Simulation summary

Crystal	Space group	Case	Method	Remark	Result
Pd in place of one Ti atom 0.4 Å below the Si/Ti-terminated TiSi(210) surface	-	axes b < c < a	rev-vdW-DF2	this method missed its lab check on pure metals	substitution energy (Pd taken from solid Pd, Ti returned to solid Ti) 0.24 eV; segregation energy (from the like site 5.1 Å deep, negative if this site is favored) -1.49 eV
pristine copper (100) substrate	-	C atom (in C2H5Zn; bonded to 2 H, C and Zn) of the adsorbed product of the step ZnEt2 → ZnEt* + Et*, adsorbed at an areal density of 0.99/nm²	PBEsol ΔSCF on r²SCAN+rVV10 geometries	not checked against measurements; the product may have lower forms	core-level C 1s binding-energy shift (relative to C bonded to 2 H, C and Zn in gaseous ZnEt2, after adding the adsorbate-free surface's work function) -1.66 eV
amorphous SiO<sub>2</sub> surface with 4.1 OH nm⁻²	-	etch step (*O)2SiF(OH) + HF(g) + NH3(g) → (*O)2SiF2 + H2O(g) + NH3(g) (HF replacing OH, with NH3 as the proton's relay), site with one Si atom initially bonded to one F (1.59 Å) and three O (1.59, 1.61, 1.63 Å), 1.45 nm² surface cell	r²SCAN+rVV10	not checked against measurements; a proton is already shared or passed in the adsorbed state; one patch of a glass that a learned potential made; one site of one small amorphous model; the reference surface relaxed to a lower form; the surface is metastable, as it has a lower form	co-adsorption energy of both molecules before reaction (negative if bound) -1.74 eV
AlN	-	silicon replacing aluminum neighboring the nitrogen vacancy (Si<sub>Al</sub>–V<sub>N</sub>), net spin moment: 1 μB for charge -1, 0 μB for charge -2, metastable defect configuration for charge -1	HISS	one charge is never the lowest (negative U)	mass-weighted displacement ΔQ between the charge states (-1/-2) 2.76 amu^½ Å; largest displacement of an atom between the charge states (-1/-2) 0.38 Å
hexagonal La<sub>2</sub>O<sub>3</sub>	P-3m1, No. 164	hafnium replacing lanthanum neighboring nitrogen replacing oxygen (Hf<sub>La</sub>–N<sub>O</sub>), charge +3, at a 4-fold site of O, C1 symmetry, local vibrational mode: the only one found about its light atoms, mainly a stretch of O-N	HSE06 at r²SCAN's lattice	its lab check passed, but had no case like this	harmonic wavenumber 1138 cm-1
(100) germanium with a 2×1 dimer reconstruction and every dimer atom singly H-terminated	-	etch step (*Ge)2(*GeH)Ge• + Cl2(g) → (*Ge)2(*GeH)GeCl + Cl(g) (the dangling bond taking Cl from Cl2), A<sub>cell</sub> = 1.28 nm²	HSE06-D3(BJ)//r²SCAN+rVV10	not checked against measurements; without the halogen atom's spin-orbit coupling	adsorption energy before reaction (negative if bound) -0.32 eV
reaction ScCp3* → ScCp2* + (Cp)* on Al/Sc-terminated Al3Sc(111) precovered with 2.5 (Cp) per nm²	-	slab cell with a surface area of 2.03 nm²	r²SCAN+rVV10//rev-vdW-DF2	the same calculation in rev-vdW-DF2 missed its lab check on clean surfaces' barriers; the surface itself rearranges; an adsorbed state may be short-lived; only an estimate, as no saddle converged	activation barrier from the adsorbed reactant 0.88 eV
O solute atom at a CSL interface of Cu(111) and W(110)	-	1.11 nm² of interface per solute atom, supercell with 10:8 surface cells, rotation angle 5.3°, in-plane strains in W of -0.3% and -2.3%	r2SCAN meta-GGA	this method missed its lab check; an idealized interface, with no sites tried inside the W; the conductor would break within itself first	Rice-Wang change in the work of separation per solute atom (negative if embrittling) (solute on the Cu fracture surface) -0.40 eV; change in the work of separation per area (solute on the Cu fracture surface) -0.06 J/m²
amorphous GaZnO_x (Ga/Zn = 1/2)	-	O atom (neighbours Ga at 1.85 Å (which has 4 O), Ga at 1.88 Å (4 O), Zn at 1.97 Å (4 O); 2.4 Å from the defect) at interstitial H (charge -1; as H on metal; nearest metals Zn at 1.6 Å, Zn at 2.0 Å, Zn at 2.4 Å, Ga at 2.5 Å and Ga at 2.9 Å)	r²SCAN ΔSCF	not checked against measurements; a learned potential made the glass; usually not the lowest form at this charge; includes a lasting rearrangement of the glass; without the cell's charged background, about 0.2 eV higher per unit of positive charge	core-level O 1s binding-energy shift (relative to its element's mean in the defect-free film) -0.16 eV
an α-In2Se3-type monolayer of In2SeTe2 (Se-In-Te-In-Te from the bottom)	-	the polar form is the one with its fourfold metal below, in the reversed form with its fourfold metal above, on the polar form's lattice	DFT (PBEsol)	not checked against measurements	valence band maximum relative to the vacuum above -4.568 eV; conduction band minimum relative to the vacuum above -3.924 eV
RC for gas-phase oxidative addition of H<sub>2</sub>S at Rh(Me-amd)(CO) (→ RhH(Me-amd)(SH)(CO))	-	singlet; Me-amd: N,N'-dimethylacetamidinate	ωB97X-D3(BJ)	-	entropy at 298 K and 1 bar relative to the separated reactants -147.2 J/(mol K); total Hirshfeld charge on the first reactant's atoms -0.17 e
ordered Hf<sub>0.5</sub>Zr<sub>0.5</sub>O<sub>2</sub>	Pc, No. 7	tungsten replacing hafnium neighboring the zirconium vacancy (W<sub>Hf</sub>–V<sub>Zr</sub>), polar orthorhombic phase, Hf and Zr in alternate (001) planes, charge 0, atom: Zr with 6 O at 1.98 to 2.30 Å, 3.4 Å from the defect	HSE06 ΔSCF on r²SCAN geometries	such values missed their lab check, which had only other elements	core-level Zr 3d binding-energy shift (relative to the perfect crystal) 0.28 eV
amorphous In-Ga-Zn-O (In:Ga:Zn = 1:4:1)	-	O atom (bonded to 1 In, 2 Ga and 1 Zn; 3.52 Å from the defect) at interstitial H (charge +1; as a hydroxyl; nearest metals Ga at 2.4 Å, Ga at 2.4 Å, Ga at 2.8 Å, Zn at 3.0 Å and Ga at 3.1 Å)	HSE06 on r²SCAN geometries	such values missed their lab check; a learned potential made the glass; the sign means little, as η is near 1	quadrupole coupling C_Q of ¹⁷O 4.14 MHz
amorphous InZnO_x (In/Zn = 1/1)	-	Zn atom (with a share of the trapped electrons; neighbours O at 1.98, 2.02 and 2.10 Å; nearest metal In at 2.72 Å; 4.08 Å from the defect) at interstitial H (charge -1; as a hydroxyl; nearest metals Zn at 2.5 Å, Zn at 2.6 Å, Zn at 2.7 Å, In at 2.9 Å and Zn at 3.2 Å)	LAK ΔSCF on r²SCAN geometries	not checked against measurements; a learned potential made the glass; it may ionize in a larger cell; metals trap two of the electrons, and in HSE06 such forms are almost never as stable as charge +1; without the cell's charged background, about 0.2 eV higher per unit of positive charge	core-level Zn 2p binding-energy shift (relative to its element's mean in the defect-free film) -0.30 eV
pristine (10-10) facet of β-phase Si<sub>3</sub>N<sub>4</sub>	-	C atom (in C3H9Si; bonded to 3 H and Si; C-Si 1.86 Å; one of 2 alike) of reacted SiMe3Cl (split into C3H9Si (on N) and Cl (on Si)), adsorbed at an areal density of 0.76/nm²	PBEsol ΔSCF on r²SCAN+rVV10 geometries	its lab check passed, but had no case like this; other products may be lower	core-level C 1s binding energy (from the vacuum level of the adsorbate-free surface, calibrated to one measured line) 288.98 eV
the reaction Co(CO)4* → Co(CO)3* + CO* on Co/Si-terminated CoSi(100) precovered with 20.5 Co per nm²	-	1.17 nm² cell	optB88-vdW//rev-vdW-DF2	the same calculation in rev-vdW-DF2 missed its lab check on clean surfaces' barriers	energy of the transition state relative to the gas-phase reactant -4.27 eV
reaction IrCp(CO)2* + O* → IrCp(CO)* + CO2* on Ir(111) precovered with 5.0 O per nm²	-	slab cell with a surface area of 1.61 nm²	rev-vdW-DF2	this method missed its lab check on clean surfaces' barriers; the clean surface's cell may differ in width; the clean surface's value is doubtful; it binds differently on the clean surface	energy of the transition state less that on the clean surface, both relative to the gas 1.86 eV
amorphous In-Ga-Zn-O (In:Ga:Zn = 2:1:1)	-	In atom (bonded to 6 O at 2.10 to 2.36 Å), no defects, quench #8	HSE06 on r²SCAN geometries	such values missed their lab check, which had only other elements; a learned potential made the glass	quadrupole coupling C_Q of ¹¹⁵In 139 MHz
one O atom on free-standing monolayer h-BN, 21.8° tilt grain boundary (pentagons and heptagons, B–B bonds)	-	two-sided asymmetry of the relaxed defect, with one side defined as upper	rev-vdW-DF2 on r²SCAN+rVV10 geometries	barely checked against measurements	binding energy (at its deepest site, against the free atom, positive if bound) 7.14 eV; energy relative to ½ O2 (at its deepest site) -4.08 eV; energy relative to an adatom on the pristine sheet (at its deepest site) -5.20 eV
bare β-Ga2O3(010)	-	N atom (in C6H18HfN3; bonded to 2 C and Hf) of the adsorbed product of the step Hf(NMe2)4 → Hf(NMe2)3* + NMe2*, coverage 0.73 per nm²	r²SCAN ΔSCF on r²SCAN+rVV10 geometries	not checked against measurements; the surface is metastable, as it has a lower form; the product may have lower forms	core-level N 1s binding-energy shift (relative to N bonded to 2 C and Hf in gaseous Hf(NMe2)4) 0.93 eV; initial-state part of the N 1s shift (relative to N bonded to 2 C and Hf in gaseous Hf(NMe2)4) 1.78 eV; final-state (screening) part of the N 1s shift (relative to N bonded to 2 C and Hf in gaseous Hf(NMe2)4) -0.85 eV
cyclo-C(CC)CCHCHCH adsorbed on the Al/Ru-terminated RuAl(110) surface	-	-	rev-vdW-DF2	-	net Bader charge on the adsorbate -1.59 e; work function change on adsorption (one adsorbate per 1.01 nm²) -0.46 eV; highest harmonic wavenumber of the adsorbate 3126 cm-1
gaseous Ir(CO)(NO)	-	name: carbonyl(nitrosyl)iridium	binary-encounter-Bethe (BEB) theory on G0W0 levels//ωB97X-D3(BJ)	not checked against measurements	total electron-impact ionization cross section at 70 eV 13.1 Å²; total electron-impact ionization cross section at 100 eV 13.0 Å²; total electron-impact ionization cross section at 200 eV 10.8 Å²; total electron-impact ionization cross section at 500 eV 6.59 Å²; total electron-impact ionization cross section at 1000 eV 4.06 Å²
P on N's site beside a vacancy of N in free-standing monolayer h-BN	-	-	HSE06 hybrid DFT	-	most stable charge with Fermi level in mid gap 0.00 e; highest stable charge 1 e; lowest stable charge -1 e
bixbyite In<sub>2</sub>O<sub>3</sub>(111), hydroxylated, bridging OH at 3.4 per nm²	-	etch step *In + *OH + HCl(g) + H2O(g) → *In-Cl + H2O(g) + H2O(g) (HCl turning OH into H2O, with H2O as the proton's relay), A<sub>cell</sub> = 1.78 nm²	rev-vdW-DF2//r²SCAN+rVV10	not checked against measurements	co-adsorption energy of both molecules before reaction (negative if bound) -0.98 eV; reaction energy (from the separated reactants to the separated products) -0.95 eV; reaction energy (from the separated reactants to the adsorbed products, before desorption) -2.26 eV
H/Si(100)-(2×1) at 1 ML, one H on every dimer atom, with 3.4 per nm² of the H exchanged for F	-	one impact of a neutral 25 eV Ar atom, normal incidence aimed 1.44 Å from F and 1.75 Å from Si, the first 1.5 Å above the top and the second at the top, slab at 0 K	RPBE on r²SCAN geometries	not checked against measurements; one trajectory, not a mean	lasting energy change (of the relaxed slab and whatever left it, at rest, over the untouched slab and the free projectile) 2.27 eV
α-Al2O3	R-3c	Re on Al's site, charge -1, spin 1/2, about C1 symmetry, nucleus: Al with 6 O at 1.81 to 1.98 Å, 3.47 Å from the atom with the most spin	HSE06 hybrid DFT	the isotropic part lacks core polarization	isotropic ²⁷Al hyperfine coupling a 11.4 MHz; axial ²⁷Al hyperfine coupling b (A∥ = a + 2b) 0.95 MHz
gaseous Sn(tBu)(NMe2)2	-	name: (tert-butyl)bis(dimethylamido)tin	binary-encounter-Bethe (BEB) theory on G0W0 levels//ωB97X-D3(BJ)	not checked against measurements	total electron-impact ionization cross section at 8 eV 0.252 Å²; total electron-impact ionization cross section at 10 eV 1.35 Å²; total electron-impact ionization cross section at 12 eV 2.81 Å²; total electron-impact ionization cross section at 15 eV 6.29 Å²; total electron-impact ionization cross section at 20 eV 14.1 Å²; total electron-impact ionization cross section at 30 eV 25.0 Å²
amorphous MgSiO<sub>3</sub> network	-	reaction Mg-O + H2 → Mg-H + H-O of one molecule with one Mg-O bond, at one 1.91 Å bond picked for a low transition state, with the attacked Mg bonded to 5 O, and the leaving O to 1 Si and 2 Mg at angles of 88° and 170° to the bond, with the molecule beside it, before it reacts	r²SCAN+rVV10	a learned potential made the glass; other bonds change too	distance from the attacked Mg to the leaving O 1.97 Å; distance from the attacked Mg to the molecule's attacking H 3.54 Å; distance from the molecule's attacking H to the transferred H 0.75 Å; distance from the leaving O to the transferred H 3.02 Å
Mn-for-Al substitution at the Al<sub>3</sub>Sc(111)‖3C-SiC(111) (Si-terminated) coincidence interface	-	one solute per 1.16 nm² of interface, lattice-matched at 4:13 surface cells with a 13.9° twist, mismatch strain of 4.1% and 4.1% taken up by SiC	RPBE	the same calculation in r2SCAN missed its lab check; an idealized interface, with no sites tried inside the SiC; the conductor would break within itself first	Rice-Wang change in the work of separation per solute atom (negative if embrittling) (solute on the Al3Sc fracture surface) 0.58 eV
bare nickel (100) facet	-	etch step CF4(g) → CF3 (on 3 Ni) + F (on 2 Ni) (CF4 breaking its C-F bond), 0.96 nm² slab cell	transition-state theory on RPBE//r²SCAN+rVV10	not checked against measurements	log10 of the rate of crossing the barrier in s⁻¹ (from the gas at 1 Torr, per free site, 25 °C) -26.8; log10 of the rate of crossing the barrier in s⁻¹ (from the gas at 1 Torr, per free site, 250 °C) -13.6; log10 of the rate of crossing the barrier in s⁻¹ (from the gas at 1 Torr, per free site, 600 °C) -6.4
a free-standing (100) film of 6 cation layers cut from polar orthorhombic (Pca21) ZrO2	-	polar axis c, 1×2 cell, bare, doped with 1 Nb for Zr and 1 N for O per 51 Å² cell, dopants in the middle layers	r²SCAN+rVV10	not checked against measurements; the doped film is only metastable	shortest distance from Nb to N 1.92 Å; mean change in the bond vectors far from the dopants 0.02 Å
a Ga dangling bond (backed by two As and one O) with added Cl near the interface of Al2O3 on cation-terminated In0.5Ga0.5As(001)	-	0.3 Å into the In0.5Ga0.5As from interface 2, the lower cation-terminated (001) face of In0.5Ga0.5As against Al2O3	r2SCAN meta-GGA	one site in one model; shallow levels aren't counted; a lower structure may be missing; the passivant also bonds to other atoms	stable charge across the gap of In0.5Ga0.5As 0.00 e